{"formula": "CdAl2S4", "sg": "I-4", "case": "cell parameters taken from CdAl2Se4", "xc": "HSE06+BSE", "index of refraction n at a wavelength of 589 nm accounting for electron-hole attraction": 2.398}
{"formula": "LaWF6", "sg": "Fm-3m", "xc": "PBEsol", "average volume per atom [Å^3/atom]": 21}